Calculated properties

tetragonal (P42/nmc) ZrO₂:Y,F with Y at a cation-site fraction of 12.5% and F at an anion-site fraction of 6.25%, zero external stress, random alloy modelled by one Zr₂₈Y₄O₆₀F₄ SQS | DFT-PBEsol (remark: the same calculation in r2SCAN+rVV10 missed its lab check) | relative energy (polar Pca2_1 phase = 0) 10.3 meV per formula unit